Computed values

Li2PdAl [No. 216] | PET-OMat-S (machine-learned potential) | K0 66 GPa